Relaxed structures from a DFT study of the reaction NH2* + aniline → NHPh* + NH3 (surface group's replacement) on β-Si3N4(0001) with 6.0 NH2 and 6.0 NH per nm²

They can include metastable forms, forms that only their symmetry keeps from distorting, and reference structures, such as a clean host or a free molecule. Many lattices were held, and may come from another functional. Learned potentials proposed many of the starting structures, and made any amorphous part.

A slab (6 C, 49 H, 69 N and 45 Si atoms), relaxed in r2SCAN+rVV10 with the first 60 atoms held:
169
Lattice="13.1581 0 0 -6.5791 11.3953 0 0 0 27.5" pbc="T T F"
H 10.907 0.976 6
H 6.859 1.361 6
H 1.971 1.461 6
H 4.328 4.775 6
H 0.28 5.159 6
H 8.55 5.26 6
H -2.251 8.573 6
H 6.859 8.958 6
H 1.971 9.058 6
H 4.546 1.866 6.36
H -0.657 2.727 6.36
H 9.269 3.005 6.359
H -2.033 5.664 6.36
H 5.922 6.525 6.36
H 2.689 6.803 6.359
H 4.546 9.463 6.36
H -0.657 10.323 6.36
H -3.89 10.602 6.359
N 8.772 0 7.197
Si 10.487 0.212 7.197
Si 7.731 1.379 7.197
Si 1.52 2.207 7.197
N -0.203 2.392 7.197
N 4.609 2.426 7.197
N 8.752 2.779 7.197
N 2.193 3.798 7.197
Si 3.908 4.011 7.197
Si 1.152 5.177 7.197
Si 8.099 6.006 7.197
N -1.97 6.225 7.197
N 6.376 6.191 7.197
N 2.173 6.577 7.197
N -4.386 7.597 7.197
Si -2.672 7.809 7.197
Si 7.731 8.975 7.197
Si 1.52 9.804 7.197
N -0.203 9.989 7.197
N 4.609 10.023 7.197
N -4.406 10.375 7.197
N 4.386 0 8.649
N 10.985 1.02 8.649
N 1.97 1.372 8.649
N 6.783 1.406 8.649
Si 5.059 1.591 8.649
Si -1.152 2.42 8.649
Si 9.251 3.586 8.649
N -2.193 3.799 8.649
N 4.406 4.818 8.649
N 0.203 5.205 8.649
N 8.549 5.171 8.649
Si -1.52 5.389 8.649
Si 5.427 6.218 8.649
Si 2.672 7.384 8.649
N 4.386 7.597 8.649
N -2.173 8.617 8.649
N 1.97 8.969 8.649
N 6.782 9.003 8.649
Si 5.059 9.188 8.649
Si -1.152 10.017 8.649
Si -3.908 11.183 8.649
Si 10.491 0.201 10.103
Si 7.738 1.389 10.102
Si 1.504 2.208 10.102
N -0.22 2.391 10.094
N 4.616 2.413 10.092
N 8.761 2.79 10.092
N 2.192 3.799 10.132
Si 3.913 3.998 10.099
Si 1.159 5.19 10.101
Si 8.087 6.006 10.101
N -1.96 6.213 10.093
N 6.362 6.189 10.093
N 2.183 6.591 10.093
N -4.385 7.596 10.13
Si -2.664 7.797 10.102
Si 7.739 8.986 10.101
Si 1.503 9.801 10.106
N -0.221 9.989 10.095
N 4.616 10.009 10.095
N -4.401 10.389 10.093
N 2.191 11.392 10.134
N 4.38 0.002 11.639
N 10.988 1.001 11.558
N 1.946 1.376 11.556
N 6.793 1.426 11.556
Si 5.073 1.585 11.552
Si -1.165 2.406 11.556
Si 9.252 3.601 11.553
N -2.189 3.8 11.641
N 4.415 4.798 11.554
N 0.218 5.226 11.556
N 8.532 5.173 11.553
Si -1.503 5.387 11.555
Si 5.421 6.204 11.554
Si 2.672 7.399 11.553
N 4.39 7.597 11.648
N -2.168 8.6 11.555
N 1.936 8.964 11.57
N 6.797 9.014 11.555
Si 5.079 9.184 11.553
Si -1.169 10.009 11.554
Si -3.916 11.199 11.554
N -0.162 2.421 12.938
N 4.55 2.442 12.934
N 8.771 2.72 12.931
N 6.426 6.217 12.936
N -2.017 6.252 12.934
N 2.212 6.499 12.936
N -0.168 10.039 12.935
N 4.568 10.055 12.931
N -4.405 10.323 12.937
Si 10.476 0.23 13.028
Si 7.726 1.372 13.017
Si 1.531 2.206 13.02
Si 3.895 4.015 13.01
Si 1.144 5.156 13.018
Si 8.122 6.005 13.017
Si -2.68 7.825 13.02
Si 7.726 8.96 13.018
Si 1.52 9.823 13.028
N 8.768 0.003 13.178
N 2.191 3.794 13.179
N -4.385 7.596 13.178
H 4.117 1.809 13.609
H 9.529 2.667 13.614
H -0.507 3.091 13.628
H -2.427 5.619 13.622
H 3.017 6.351 13.552
H 6.092 6.906 13.612
H -3.646 10.276 13.619
H -0.521 10.695 13.632
H 4.281 9.426 13.674
H 2.052 7.909 14.227
N 10.909 1.115 14.442
N 2.096 1.375 14.425
N 6.72 1.354 14.424
N 4.34 4.931 14.411
N 0.144 5.103 14.422
N 8.683 5.171 14.42
N -2.237 8.726 14.424
N 1.977 8.906 14.425
N 6.73 8.882 14.43
H 6.024 2.089 14.46
H 8.388 4.213 14.548
H 5.325 5.131 14.529
H -0.509 5.865 14.55
H 1.785 0.422 14.558
H 11.89 1.32 14.576
H -1.254 8.914 14.571
H 6.102 9.649 14.628
H 10.489 0.749 15.29
H 7.248 1.325 15.288
H 2.025 1.908 15.282
H 3.922 4.601 15.272
H 0.647 4.911 15.279
H 8.63 5.698 15.281
H -2.683 8.419 15.279
H 7.221 8.599 15.268
H 4.027 7.709 15.616
C 2.582 9.309 15.609
H 1.249 10.948 15.942
C 3.664 8.589 16.144
C 2.128 10.434 16.313
C 4.283 9.006 17.315
C 2.762 10.852 17.476
H 5.121 8.435 17.705
H 8.967 0.331 18.002
C 3.851 10.149 17.983
H 4.342 10.475 18.894

A slab (6 C, 49 H, 69 N and 45 Si atoms), relaxed in r2SCAN+rVV10 with the first 60 atoms held:
169
Lattice="13.1581 0 0 -6.5791 11.3953 0 0 0 27.5" pbc="T T F"
H 10.907 0.976 6
H 6.859 1.361 6
H 1.971 1.461 6
H 4.328 4.775 6
H 0.28 5.159 6
H 8.55 5.26 6
H -2.251 8.573 6
H 6.859 8.958 6
H 1.971 9.058 6
H 4.546 1.866 6.36
H -0.657 2.727 6.36
H 9.268 3.005 6.359
H -2.033 5.664 6.36
H 5.922 6.525 6.36
H 2.69 6.803 6.359
H 4.546 9.463 6.36
H -0.657 10.323 6.36
H -3.89 10.602 6.359
N 8.772 0 7.197
Si 10.487 0.212 7.197
Si 7.731 1.378 7.197
Si 1.52 2.207 7.197
N -0.203 2.392 7.197
N 4.609 2.426 7.197
N 8.752 2.779 7.197
N 2.193 3.798 7.197
Si 3.908 4.011 7.197
Si 1.152 5.177 7.197
Si 8.099 6.006 7.197
N -1.97 6.225 7.197
N 6.376 6.19 7.197
N 2.173 6.577 7.197
N -4.386 7.597 7.197
Si -2.672 7.809 7.197
Si 7.731 8.975 7.197
Si 1.52 9.804 7.197
N -0.203 9.989 7.197
N 4.609 10.023 7.197
N -4.406 10.375 7.197
N 4.386 0 8.649
N 10.985 1.02 8.649
N 1.97 1.372 8.649
N 6.782 1.406 8.649
Si 5.059 1.591 8.649
Si -1.152 2.42 8.649
Si 9.251 3.586 8.649
N -2.193 3.798 8.649
N 4.406 4.818 8.649
N 0.203 5.205 8.649
N 8.549 5.171 8.649
Si -1.52 5.39 8.649
Si 5.427 6.218 8.649
Si 2.672 7.384 8.649
N 4.386 7.597 8.649
N -2.173 8.617 8.649
N 1.97 8.969 8.649
N 6.782 9.003 8.649
Si 5.059 9.188 8.649
Si -1.152 10.017 8.649
Si -3.908 11.183 8.649
Si 10.492 0.201 10.104
Si 7.738 1.39 10.102
Si 1.505 2.208 10.102
N -0.22 2.391 10.094
N 4.616 2.413 10.093
N 8.761 2.791 10.093
N 2.193 3.799 10.132
Si 3.914 3.998 10.1
Si 1.159 5.19 10.102
Si 8.087 6.006 10.101
N -1.961 6.213 10.094
N 6.362 6.189 10.093
N 2.184 6.591 10.093
N -4.385 7.596 10.13
Si -2.664 7.797 10.102
Si 7.739 8.986 10.101
Si 1.503 9.801 10.105
N -0.221 9.99 10.094
N 4.616 10.01 10.096
N -4.401 10.39 10.093
N 2.191 11.392 10.134
N 4.38 0.002 11.639
N 10.988 1.001 11.558
N 1.947 1.376 11.556
N 6.794 1.427 11.557
Si 5.074 1.586 11.553
Si -1.164 2.407 11.556
Si 9.251 3.601 11.554
N -2.189 3.8 11.643
N 4.416 4.797 11.555
N 0.218 5.226 11.556
N 8.533 5.173 11.554
Si -1.503 5.387 11.556
Si 5.421 6.204 11.555
Si 2.673 7.401 11.552
N 4.39 7.597 11.649
N -2.168 8.601 11.555
N 1.936 8.966 11.569
N 6.798 9.014 11.556
Si 5.079 9.185 11.554
Si -1.169 10.009 11.552
Si -3.916 11.2 11.554
N -0.16 2.424 12.938
N 4.552 2.442 12.936
N 8.769 2.722 12.934
N 6.426 6.219 12.936
N -2.016 6.252 12.935
N 2.213 6.497 12.934
N -0.168 10.04 12.931
N 4.569 10.055 12.931
N -4.405 10.325 12.938
Si 10.478 0.23 13.029
Si 7.726 1.371 13.02
Si 1.531 2.206 13.02
Si 3.897 4.015 13.011
Si 1.145 5.155 13.017
Si 8.123 6.007 13.017
Si -2.677 7.826 13.021
Si 7.728 8.961 13.019
Si 1.519 9.825 13.026
N 8.771 0.003 13.182
N 2.193 3.794 13.18
N -4.383 7.598 13.18
H 3.019 6.352 13.55
H 4.116 1.807 13.608
H 9.529 2.669 13.615
H -0.503 3.096 13.626
H -2.429 5.619 13.622
H 6.093 6.908 13.612
H -3.647 10.282 13.621
H -0.523 10.689 13.633
H 4.306 9.43 13.686
H 2.008 7.901 14.206
N 10.917 1.117 14.44
N 6.721 1.348 14.426
N 2.096 1.376 14.426
N 4.344 4.93 14.413
N 0.146 5.104 14.422
N 8.683 5.173 14.421
N -2.233 8.724 14.427
N 1.954 8.897 14.422
N 6.735 8.884 14.432
H 6.023 2.082 14.469
H 5.33 5.128 14.53
H -0.512 5.861 14.546
H 1.781 0.424 14.562
H 11.898 1.327 14.564
H 8.386 4.215 14.55
H -1.249 8.902 14.58
H 6.111 9.652 14.639
H 10.511 0.742 15.29
H 7.242 1.304 15.293
H 2.03 1.911 15.282
H 3.927 4.6 15.274
H 0.651 4.917 15.28
H 8.631 5.702 15.281
H -2.683 8.412 15.277
H 7.225 8.592 15.268
H 3.974 7.589 15.535
C 2.619 9.264 15.582
H 1.392 10.975 15.962
C 3.676 8.483 16.079
C 2.25 10.409 16.306
C 4.354 8.857 17.233
C 2.94 10.782 17.45
H 5.172 8.24 17.592
C 4.003 10.014 17.922
H 9.21 0.274 17.994
H 4.538 10.305 18.82

A slab (6 C, 49 H, 69 N and 45 Si atoms), relaxed in r2SCAN+rVV10 with the first 60 atoms held:
169
Lattice="13.1581 0 0 -6.5791 11.3953 0 0 0 27.5" pbc="T T F"
H 10.907 0.976 6
H 6.859 1.361 6
H 1.971 1.461 6
H 4.328 4.775 6
H 0.28 5.159 6
H 8.55 5.26 6
H -2.251 8.573 6
H 6.859 8.958 6
H 1.971 9.058 6
H 4.546 1.866 6.36
H -0.657 2.727 6.36
H 9.269 3.005 6.359
H -2.033 5.664 6.36
H 5.922 6.525 6.36
H 2.689 6.803 6.359
H 4.546 9.463 6.36
H -0.657 10.323 6.36
H -3.89 10.602 6.359
N 8.772 0 7.197
Si 10.487 0.212 7.197
Si 7.731 1.379 7.197
Si 1.52 2.207 7.197
N -0.203 2.392 7.197
N 4.609 2.426 7.197
N 8.752 2.779 7.197
N 2.193 3.798 7.197
Si 3.908 4.011 7.197
Si 1.152 5.177 7.197
Si 8.099 6.006 7.197
N -1.97 6.225 7.197
N 6.376 6.191 7.197
N 2.173 6.577 7.197
N -4.386 7.597 7.197
Si -2.672 7.809 7.197
Si 7.731 8.975 7.197
Si 1.52 9.804 7.197
N -0.203 9.989 7.197
N 4.609 10.023 7.197
N -4.406 10.375 7.197
N 4.386 0 8.649
N 10.985 1.02 8.649
N 1.97 1.372 8.649
N 6.783 1.406 8.649
Si 5.059 1.591 8.649
Si -1.152 2.42 8.649
Si 9.251 3.586 8.649
N -2.193 3.799 8.649
N 4.406 4.818 8.649
N 0.203 5.205 8.649
N 8.549 5.171 8.649
Si -1.52 5.389 8.649
Si 5.427 6.218 8.649
Si 2.672 7.384 8.649
N 4.386 7.597 8.649
N -2.173 8.617 8.649
N 1.97 8.969 8.649
N 6.782 9.003 8.649
Si 5.059 9.188 8.649
Si -1.152 10.017 8.649
Si -3.908 11.183 8.649
N 8.771 0.001 10.119
Si 10.489 0.205 10.095
Si 7.739 1.39 10.099
Si 1.509 2.209 10.099
N -0.217 2.393 10.091
N 4.617 2.41 10.096
N 8.76 2.793 10.095
N 2.192 3.799 10.123
Si 3.912 3.997 10.101
Si 1.157 5.188 10.1
Si 8.083 6.007 10.1
N -1.962 6.213 10.096
N 6.357 6.192 10.097
N 2.174 6.595 10.101
N -4.384 7.595 10.126
Si -2.665 7.798 10.1
Si 7.741 8.984 10.097
Si 1.509 9.805 10.103
N -0.218 9.982 10.103
N 4.61 10.011 10.09
N -4.395 10.385 10.092
N 10.984 1.016 11.54
N 1.97 1.375 11.544
N 0.208 5.204 11.547
N 6.787 8.997 11.54
Si 5.071 9.178 11.539
N 6.795 1.414 11.55
Si 5.076 1.587 11.56
Si -1.156 2.413 11.554
Si 9.246 3.604 11.556
N 4.402 4.803 11.551
N 8.53 5.176 11.553
Si -1.507 5.393 11.561
Si 5.405 6.205 11.556
Si 2.651 7.395 11.573
N -2.174 8.602 11.557
N 1.965 8.983 11.565
Si -1.154 9.995 11.572
Si -3.906 11.195 11.553
N -2.193 3.803 11.658
N 4.374 7.595 11.659
N -2.183 11.388 11.666
N -0.152 2.385 12.934
N 4.583 2.462 12.942
N 8.739 2.74 12.941
N 6.408 6.2 12.939
N -2.017 6.27 12.95
N 4.601 10.08 12.911
N -4.432 10.329 12.927
Si 10.485 0.244 12.999
Si 7.724 1.368 13.009
Si 1.547 2.199 13.009
Si 3.9 4.03 13.021
Si 1.133 5.136 13.012
Si 8.101 6.002 13.013
N 2.106 6.542 12.953
Si -2.71 7.838 13.016
Si 7.708 8.961 13.003
Si 1.55 9.818 13.022
N -0.15 9.967 12.977
N 8.784 0.015 13.122
N 2.2 3.791 13.156
N 8.746 7.592 13.162
H 4.16 1.832 13.626
H 9.497 2.698 13.623
H -0.463 3.087 13.613
H -2.468 5.634 13.611
H 6.039 6.835 13.645
H -3.677 10.263 13.615
H -0.48 10.668 13.646
H 2.773 6.616 13.719
H 4.488 9.45 13.695
N 10.904 1.107 14.428
N 6.737 1.253 14.419
N 2.125 1.381 14.417
N 0.096 4.938 14.381
N 4.323 4.925 14.433
N 8.675 5.184 14.425
N -2.371 8.792 14.416
N 6.724 8.919 14.437
H -0.617 5.643 14.496
N 2.173 9.153 14.528
H 1.822 0.429 14.566
H 11.866 1.358 14.604
H 6.06 1.982 14.597
H 8.36 4.234 14.568
H 5.302 5.082 14.626
H -0.029 7.66 14.597
H -1.422 9.047 14.639
H 6.25 9.782 14.673
H 2.933 9.744 14.838
H -2.855 8.483 15.249
H 7.234 8.58 15.243
H 10.379 0.92 15.27
H 7.207 0.955 15.263
H 2.083 1.926 15.268
H 3.811 4.68 15.269
H 0.602 4.827 15.252
H 8.611 5.726 15.277
C 0.443 7.782 15.562
C 1.629 8.515 15.631
H -1.038 6.662 16.624
C -0.102 7.211 16.705
C 2.277 8.608 16.877
H 3.216 9.154 16.945
C 0.532 7.319 17.937
C 1.736 8.016 18.008
H 0.101 6.868 18.824
H 2.258 8.108 18.956
